Simulation summary

When TiTaS<sub>3</sub> [P2<sub>1</sub>/m] is calculated with r²SCAN, the energy of formation is -1.38 eV per atom.

When 1,4-dichlorobenzene (C<sub>6</sub>H<sub>4</sub>Cl<sub>2</sub>) [P2<sub>1</sub>/c] is calculated with r2SCAN+rVV10, the energy of formation is -0.08 eV per atom.

When C<sub>17</sub>H<sub>16</sub>ClCuN<sub>3</sub>O<sub>2</sub> [P2<sub>1</sub>] is calculated with r2SCAN+rVV10, the energy of formation is -0.17 eV per atom.

We ran r²SCAN on Mg<sub>14</sub>ZnBi [Amm2] and found that its energy of formation is 0.00 eV per atom.